Relaxed structures from a DFT study of Ge on C's site at the 90° Shockley partial in C (Fd-3m)

They can include metastable forms and reference structures, such as a clean host or a free molecule. Learned potentials proposed many of the starting structures, and made any amorphous part.

The defect in the dipole's cell (C575Ge, charge -2), relaxed in r2SCAN:
576
Lattice="12.3639 -12.4029 0.0097 13.8274 12.4029 -0.0127 0 0 10.0687" pbc="T T T"
C 12.933 -10.568 0.017
C 14.341 -10.036 0.018
C 9.915 -8.523 0.011
C 14.279 -8.493 0.013
C 11.365 -7.992 0.013
C 15.699 -7.962 0.01
C 6.917 -6.471 0.011
C 11.339 -6.441 0.011
C 15.684 -6.44 0.009
C 8.392 -5.932 0.004
C 12.797 -5.925 0.012
C 12.815 -4.381 0.012
C 17.13 -4.428 0.008
C 18.563 -3.956 0.015
C 5.401 -3.851 0.004
C 14.278 -3.874 0.012
C 9.893 -3.845 0.008
C 18.597 -2.457 0.019
C 9.955 -2.29 0.012
C 14.343 -2.332 0.015
C 20.029 -2.118 0.028
C 2.365 -1.815 0.017
C 11.471 -1.791 0.012
C 15.806 -1.833 0.013
C 15.919 -0.281 0.024
C 2.207 -0.246 0.036
C 11.619 -0.245 0.023
C 17.408 0.185 -0.001
C 0.727 0.265 0.02
C 4.984 0.317 0.047
C 13.1 0.259 0.014
C 17.645 1.732 0
C 13.244 1.806 0.012
C 22.379 1.761 0.001
C 4.835 1.893 0.008
C 8.995 1.93 0.019
C 19.23 2.204 0.011
C 14.733 2.314 0.011
C 23.817 2.331 0.001
C 10.427 2.377 0.009
C 19.258 3.799 0.005
C 10.484 3.902 0.005
C 14.81 3.859 0.008
C 20.755 4.338 0.001
C 11.931 4.396 0.004
C 16.297 4.365 0.008
C 7.637 5.949 -0.007
C 11.954 5.928 0.001
C 16.316 5.921 0.004
C 9.081 6.437 0.002
C 13.4 6.442 0.001
C 17.787 6.441 0.002
C 9.078 7.945 0.005
C 13.384 7.983 -0.003
C 17.768 8.007 -0.002
C 14.823 8.506 -0.002
C 14.762 10.053 -0.002
Ge 20.25 -0.36 0.216
C 8.772 0.447 0.177
C 7.272 0.458 0.844
C 6.946 1.945 1.14
C 7.66 -3.817 1.235
C 7.672 -2.235 1.206
C 22.003 -0.419 1.161
C 8.325 2.476 1.249
C 5.481 4.458 1.232
C 12.595 10.036 1.25
C 10.759 -10.586 1.269
C 12.182 -10.05 1.273
C 12.111 -8.505 1.271
C 16.425 -8.47 1.262
C 9.148 -8.03 1.269
C 13.545 -7.982 1.271
C 9.127 -6.454 1.266
C 13.523 -6.441 1.27
C 17.838 -6.442 1.255
C 19.282 -5.959 1.264
C 6.177 -5.943 1.269
C 10.601 -5.928 1.27
C 14.966 -5.927 1.269
C 19.283 -4.464 1.273
C 6.169 -4.351 1.26
C 10.614 -4.368 1.27
C 14.984 -4.393 1.27
C 20.723 -3.979 1.304
C 12.097 -3.862 1.272
C 16.432 -3.899 1.268
C 20.713 -2.485 1.309
C 16.486 -2.361 1.271
C 3.133 -2.322 1.275
C 12.162 -2.316 1.275
C 17.931 -1.889 1.277
C 22.121 -1.931 1.254
C 4.592 -1.762 1.284
C 13.646 -1.81 1.274
C 9.259 -1.742 1.253
C 13.765 -0.261 1.279
C 17.988 -0.305 1.292
C 4.441 -0.199 1.345
C 9.511 -0.191 1.315
C 15.235 0.239 1.275
C 24.763 0.246 1.252
C 2.901 0.292 1.306
C 10.965 0.281 1.289
C 11.096 1.831 1.273
C 15.42 1.786 1.273
C 2.718 1.855 1.27
C 21.543 2.211 1.27
C 12.558 2.33 1.272
C 16.95 2.283 1.274
C 4.103 2.404 1.261
C 17.019 3.838 1.269
C 21.491 3.809 1.261
C 12.632 3.872 1.266
C 8.345 3.961 1.257
C 18.521 4.338 1.272
C 9.784 4.426 1.261
C 14.098 4.381 1.265
C 9.799 5.936 1.262
C 14.123 5.926 1.261
C 18.529 5.921 1.262
C 11.236 6.442 1.259
C 15.584 6.442 1.261
C 11.224 7.969 1.256
C 15.566 7.995 1.258
C 12.65 8.495 1.255
C 17.021 8.526 1.258
C 14.009 10.568 1.254
C 13.87 12.14 1.257
C 19.831 1.723 1.355
C 19.373 0.247 1.611
C 7.369 -0.159 2.318
C 6.206 2.471 2.436
C 12.933 -10.568 2.532
C 14.341 -10.034 2.535
C 9.91 -8.529 2.526
C 14.279 -8.494 2.53
C 11.362 -7.995 2.528
C 15.701 -7.968 2.526
C 6.917 -6.467 2.527
C 11.338 -6.443 2.528
C 15.685 -6.443 2.526
C 8.39 -5.927 2.521
C 12.795 -5.927 2.529
C 17.12 -5.939 2.519
C 12.814 -4.383 2.53
C 17.13 -4.429 2.525
C 8.394 -4.342 2.513
C 18.568 -3.963 2.525
C 14.276 -3.876 2.53
C 5.433 -3.821 2.524
C 9.887 -3.838 2.529
C 18.578 -2.475 2.534
C 22.826 -2.407 2.519
C 9.939 -2.28 2.535
C 14.339 -2.335 2.531
C 5.392 -2.222 2.516
C 2.356 -1.817 2.529
C 11.462 -1.788 2.539
C 15.796 -1.839 2.532
C 7.019 -1.7 2.453
C 15.893 -0.287 2.538
C 24.07 -0.286 2.499
C 2.198 -0.246 2.54
C 17.33 0.18 2.532
C 22.558 0.194 2.458
C 0.723 0.264 2.524
C 13.094 0.26 2.547
C 13.242 1.807 2.534
C 22.353 1.757 2.502
C 4.811 1.942 2.527
C 8.963 1.879 2.519
C 14.73 2.315 2.532
C 23.807 2.322 2.51
C 10.412 2.353 2.527
C 10.476 3.89 2.521
C 14.81 3.862 2.526
C 6.202 3.966 2.473
C 20.753 4.347 2.525
C 11.927 4.39 2.522
C 16.297 4.369 2.526
C 7.632 4.454 2.508
C 11.951 5.924 2.518
C 16.317 5.927 2.521
C 7.638 5.951 2.517
C 9.083 6.432 2.525
C 13.398 6.44 2.518
C 17.794 6.45 2.52
C 9.079 7.934 2.532
C 13.382 7.982 2.515
C 17.778 8.025 2.515
C 10.501 8.468 2.518
C 14.82 8.504 2.515
C 14.757 10.051 2.513
C 11.855 10.548 2.506
C 19.956 -1.936 2.609
C 11.608 -0.243 2.557
C 8.819 0.317 2.556
C 17.617 1.749 2.562
C 19.224 2.276 2.592
C 19.249 3.833 2.557
C 5.034 0.446 2.699
C 19.596 -0.437 2.915
C 6.521 0.454 3.377
C 18.097 -0.45 3.655
C 21.955 -0.317 3.731
C 6.85 1.933 3.672
C 10.751 -10.59 3.783
C 12.178 -10.053 3.788
C 12.109 -8.507 3.787
C 16.424 -8.463 3.789
C 9.159 -8.012 3.785
C 13.544 -7.983 3.788
C 9.135 -6.446 3.782
C 13.523 -6.442 3.787
C 17.842 -6.438 3.774
C 6.177 -5.941 3.786
C 10.604 -5.924 3.785
C 14.965 -5.928 3.786
C 19.283 -5.949 3.783
C 6.169 -4.353 3.78
C 10.618 -4.367 3.786
C 14.983 -4.398 3.788
C 19.287 -4.447 3.789
C 20.724 -3.959 3.795
C 12.1 -3.862 3.789
C 16.427 -3.905 3.786
C 7.656 -3.817 3.771
C 20.707 -2.452 3.81
C 16.475 -2.382 3.79
C 3.123 -2.331 3.781
C 12.168 -2.316 3.793
C 7.665 -2.232 3.754
C 17.905 -1.936 3.777
C 22.088 -1.889 3.766
C 4.56 -1.763 3.779
C 13.653 -1.809 3.793
C 9.22 -1.742 3.813
C 13.78 -0.262 3.802
C 4.292 -0.192 3.841
C 15.256 0.241 3.798
C 24.756 0.245 3.761
C 2.85 0.286 3.807
C 10.914 0.287 3.826
C 20.118 1.734 3.834
C 11.086 1.831 3.794
C 15.421 1.79 3.796
C 2.713 1.859 3.787
C 12.556 2.328 3.79
C 16.938 2.292 3.796
C 21.587 2.288 3.785
C 4.103 2.42 3.787
C 8.29 2.394 3.76
C 17.015 3.847 3.79
C 21.525 3.845 3.779
C 8.328 3.923 3.767
C 12.631 3.872 3.784
C 9.775 4.405 3.777
C 14.098 4.38 3.783
C 18.516 4.361 3.795
C 5.484 4.456 3.752
C 9.795 5.922 3.777
C 14.123 5.925 3.779
C 18.526 5.931 3.784
C 11.235 6.434 3.776
C 15.583 6.441 3.779
C 11.225 7.961 3.772
C 15.564 7.992 3.774
C 12.65 8.493 3.771
C 17.017 8.523 3.773
C 12.595 10.037 3.767
C 14.01 10.568 3.77
C 13.873 12.139 3.766
C 9.364 -0.195 3.863
C 20.47 0.178 3.91
C 6.43 -0.178 4.831
C 12.934 -10.567 5.049
C 9.914 -8.526 5.045
C 14.28 -8.491 5.047
C 11.364 -7.993 5.046
C 15.702 -7.959 5.044
C 6.919 -6.466 5.046
C 11.339 -6.441 5.045
C 15.688 -6.434 5.044
C 8.393 -5.929 5.038
C 12.798 -5.924 5.046
C 17.127 -5.928 5.037
C 8.399 -4.351 5.029
C 12.816 -4.38 5.048
C 17.142 -4.41 5.043
C 14.282 -3.872 5.048
C 18.585 -3.927 5.048
C 5.401 -3.849 5.039
C 9.894 -3.844 5.043
C 22.824 -2.409 5.027
C 5.344 -2.293 5.029
C 9.956 -2.289 5.047
C 2.365 -1.814 5.05
C 11.471 -1.791 5.049
C 15.82 -1.832 5.047
C 6.796 -1.725 4.964
C 15.975 -0.287 5.028
C 24.091 -0.284 5.016
C 17.516 0.191 5.003
C 22.625 0.189 4.998
C 0.726 0.265 5.049
C 17.68 1.738 5.023
C 22.373 1.754 5.036
C 4.836 1.893 5.042
C 19.257 2.235 5.049
C 23.814 2.325 5.034
C 10.427 2.376 5.044
C 6.208 2.451 4.968
C 19.262 3.817 5.043
C 10.484 3.9 5.039
C 14.811 3.86 5.045
C 6.198 3.957 5.001
C 20.757 4.347 5.037
C 7.63 4.446 5.022
C 11.931 4.396 5.04
C 16.297 4.366 5.045
C 7.637 5.949 5.028
C 11.954 5.927 5.036
C 16.315 5.923 5.04
C 9.082 6.433 5.032
C 13.4 6.442 5.035
C 17.786 6.447 5.039
C 9.077 7.938 5.035
C 13.384 7.983 5.031
C 17.767 8.01 5.034
C 10.501 8.467 5.023
C 14.823 8.506 5.032
C 14.762 10.052 5.031
C 11.857 10.547 5.019
C 14.342 -10.035 5.051
C 18.62 -2.407 5.053
C 14.349 -2.328 5.051
C 20.06 -1.939 5.085
C 2.207 -0.246 5.067
C 11.62 -0.245 5.061
C 4.984 0.317 5.081
C 13.103 0.259 5.054
C 13.245 1.806 5.051
C 8.995 1.929 5.055
C 14.735 2.314 5.051
C 20.282 -0.462 5.222
C 8.771 0.447 5.212
C 7.272 0.458 5.879
C 7.673 -2.234 6.24
C 21.941 -0.435 6.223
C 6.945 1.945 6.175
C 10.767 -10.585 6.298
C 12.186 -10.049 6.304
C 12.114 -8.503 6.304
C 16.427 -8.468 6.297
C 9.152 -8.028 6.302
C 13.547 -7.979 6.305
C 9.13 -6.452 6.3
C 13.526 -6.437 6.304
C 17.841 -6.436 6.289
C 19.282 -5.951 6.297
C 6.179 -5.94 6.303
C 10.602 -5.926 6.304
C 14.971 -5.921 6.303
C 10.616 -4.366 6.304
C 14.992 -4.386 6.305
C 19.289 -4.449 6.304
C 6.169 -4.35 6.294
C 20.728 -3.98 6.308
C 12.1 -3.86 6.307
C 16.445 -3.885 6.303
C 7.661 -3.816 6.27
C 20.729 -2.501 6.321
C 3.133 -2.321 6.31
C 12.167 -2.314 6.31
C 16.508 -2.347 6.307
C 17.964 -1.864 6.31
C 22.117 -1.931 6.288
C 4.592 -1.762 6.318
C 13.658 -1.807 6.309
C 9.259 -1.741 6.288
C 13.792 -0.263 6.307
C 18.112 -0.313 6.303
C 19.591 0.147 6.344
C 15.294 0.24 6.302
C 24.773 0.246 6.275
C 2.901 0.293 6.339
C 10.966 0.281 6.325
C 19.915 1.69 6.317
C 11.096 1.831 6.308
C 15.444 1.783 6.304
C 2.719 1.856 6.303
C 21.549 2.206 6.292
C 12.56 2.33 6.307
C 16.977 2.272 6.306
C 4.104 2.405 6.295
C 8.325 2.476 6.284
C 17.029 3.833 6.301
C 21.499 3.811 6.293
C 12.633 3.872 6.301
C 8.345 3.96 6.291
C 18.527 4.343 6.303
C 9.785 4.424 6.293
C 14.099 4.38 6.301
C 5.482 4.462 6.266
C 9.801 5.932 6.292
C 14.124 5.926 6.296
C 18.531 5.924 6.296
C 11.237 6.441 6.292
C 15.585 6.442 6.296
C 11.226 7.968 6.287
C 15.566 7.995 6.293
C 12.651 8.494 6.287
C 17.021 8.528 6.293
C 12.596 10.035 6.281
C 14.01 10.568 6.285
C 13.874 12.14 6.281
C 4.441 -0.199 6.378
C 9.511 -0.191 6.351
C 7.369 -0.159 7.353
C 8.395 -4.342 7.547
C 22.833 -2.407 7.549
C 7.019 -1.7 7.487
C 20.154 -0.479 7.518
C 24.108 -0.283 7.521
C 22.646 0.198 7.487
C 22.39 1.762 7.526
C 23.822 2.329 7.537
C 6.206 2.471 7.47
C 6.202 3.967 7.506
C 7.631 4.455 7.541
C 7.638 5.954 7.548
C 13.383 7.981 7.548
C 17.778 8.024 7.55
C 10.505 8.467 7.548
C 14.821 8.505 7.549
C 14.759 10.051 7.546
C 11.865 10.547 7.536
C 12.936 -10.566 7.564
C 14.343 -10.033 7.568
C 9.918 -8.524 7.559
C 14.281 -8.491 7.563
C 11.367 -7.991 7.561
C 15.703 -7.964 7.56
C 6.92 -6.468 7.56
C 11.341 -6.44 7.561
C 15.688 -6.437 7.56
C 8.392 -5.926 7.555
C 12.799 -5.924 7.562
C 17.126 -5.93 7.553
C 12.818 -4.379 7.563
C 17.141 -4.413 7.56
C 14.283 -3.87 7.563
C 18.581 -3.929 7.562
C 5.433 -3.821 7.558
C 9.889 -3.838 7.563
C 18.617 -2.415 7.572
C 9.94 -2.279 7.569
C 14.353 -2.328 7.565
C 5.392 -2.222 7.55
C 20.045 -1.94 7.576
C 2.357 -1.817 7.562
C 11.466 -1.787 7.572
C 15.824 -1.828 7.567
C 15.961 -0.278 7.565
C 2.2 -0.245 7.571
C 11.615 -0.243 7.587
C 17.464 0.187 7.6
C 0.729 0.265 7.554
C 8.819 0.317 7.591
C 13.109 0.26 7.575
C 17.671 1.734 7.588
C 13.25 1.806 7.565
C 4.811 1.943 7.561
C 8.963 1.879 7.553
C 19.261 2.24 7.576
C 14.742 2.311 7.562
C 10.412 2.354 7.561
C 19.263 3.814 7.566
C 10.476 3.891 7.555
C 14.815 3.859 7.558
C 20.76 4.346 7.553
C 11.927 4.39 7.556
C 16.302 4.363 7.558
C 11.952 5.924 7.552
C 16.32 5.924 7.554
C 9.085 6.431 7.55
C 13.399 6.44 7.552
C 17.795 6.448 7.554
C 9.084 7.929 7.55
C 5.033 0.446 7.733
C 6.521 0.454 8.412
C 20.591 0.259 8.635
C 22.054 -0.29 8.745
C 6.849 1.934 8.706
C 10.762 -10.587 8.816
C 12.183 -10.05 8.823
C 12.112 -8.504 8.822
C 16.424 -8.463 8.823
C 9.165 -8.007 8.819
C 13.545 -7.981 8.822
C 9.138 -6.444 8.816
C 13.524 -6.441 8.821
C 17.842 -6.438 8.807
C 6.178 -5.946 8.819
C 10.606 -5.922 8.819
C 14.966 -5.927 8.819
C 19.283 -5.947 8.814
C 6.169 -4.355 8.814
C 10.619 -4.366 8.82
C 14.985 -4.396 8.821
C 19.288 -4.446 8.818
C 20.737 -3.975 8.81
C 12.102 -3.86 8.822
C 16.43 -3.9 8.82
C 7.656 -3.818 8.805
C 20.729 -2.482 8.818
C 16.491 -2.375 8.826
C 3.123 -2.331 8.816
C 12.17 -2.315 8.824
C 7.665 -2.232 8.788
C 17.934 -1.886 8.835
C 22.108 -1.891 8.799
C 4.56 -1.763 8.814
C 13.658 -1.807 8.823
C 9.22 -1.742 8.847
C 13.789 -0.261 8.826
C 15.27 0.242 8.824
C 24.786 0.248 8.793
C 2.849 0.287 8.842
C 20.15 1.738 8.772
C 11.088 1.831 8.826
C 15.431 1.787 8.823
C 2.713 1.86 8.821
C 12.558 2.327 8.821
C 16.952 2.284 8.823
C 21.607 2.301 8.8
C 4.103 2.42 8.821
C 8.29 2.395 8.794
C 17.02 3.838 8.819
C 21.535 3.849 8.809
C 8.328 3.924 8.8
C 12.632 3.871 8.816
C 18.522 4.341 8.819
C 9.775 4.408 8.811
C 14.1 4.379 8.816
C 5.484 4.456 8.785
C 9.794 5.926 8.811
C 14.123 5.924 8.812
C 18.53 5.921 8.814
C 11.236 6.435 8.809
C 15.584 6.439 8.812
C 11.226 7.961 8.805
C 15.565 7.991 8.808
C 12.652 8.492 8.805
C 17.017 8.522 8.807
C 12.6 10.036 8.8
C 14.015 10.568 8.804
C 13.887 12.141 8.8
C 18.049 -0.402 8.868
C 4.292 -0.192 8.876
C 9.365 -0.195 8.895
C 10.917 0.288 8.857
C 6.429 -0.178 9.866
C 6.796 -1.726 9.998
C 24.124 -0.28 10.045
C 22.684 0.196 10.027
C 6.208 2.451 10.002
C 6.198 3.957 10.035
C 17.119 -5.937 10.071
C 8.398 -4.353 10.064
C 22.832 -2.411 10.061
C 5.344 -2.294 10.063
C 7.631 4.446 10.056
C 10.504 8.468 10.059
C 11.866 10.547 10.054
